Calculated properties

Crystal  Symmetry  System  Method  Remark  Result
4H-SiC  -  complex formed by silicon-site magnesium and a native carbon interstitial, 4H polytype, charge 0, on the Si site with 4 C at 1.88 to 1.89 Å and the C site with 4 Si at 1.88 to 1.90 Å  r2SCAN  such values missed their lab check  C 1s initial-state CLS (binding-energy scale, perfect-crystal reference) of one atom at a distance of 1.1 Å from the defect centre 1.25 eV; C 1s initial-state CLS (binding-energy scale, perfect-crystal reference) of one atom at a distance of 1.4 Å from the defect centre 2.02 eV; C 1s initial-state CLS (binding-energy scale, perfect-crystal reference) of one atom at a distance of 2.3 Å from the defect centre -0.97 eV; Si 2p binding energy shift from the defect-free crystal in the initial-state approximation, for one atom 2.6 Å from the defect centre (lower value of 2 site types at this distance) 0.49 eV; Si 2p BE(defective) − BE(pristine), initial state only, single atom, higher-valued of 2 kinds of site at 2.6 Å from the defect centre 0.61 eV; C 1s binding energy shift from the defect-free crystal in the initial-state approximation, for one atom 2.6 Å from the defect centre (lower value of 2 site types at this distance) -1.11 eV
C  Fd-3m  O on C's site next to Sn on C's site, charge -2  r2SCAN  such values missed their lab check  initial-state ΔE_B(C 1s), defective minus perfect crystal, for a single atom 2.8 Å from the defect centre (highest signed value of 3 site types there) -1.69 eV; C 1s binding energy shift from the defect-free crystal in the initial-state approximation, for one atom 3.1 Å from the defect centre (lower value of 2 site types at this distance) -1.47 eV; mean C 1s BE shift vs. defect-free bulk in the initial-state approximation (2 atoms 3.1 Å from the defect centre, higher-valued of 2 groups at this distance) -1.32 eV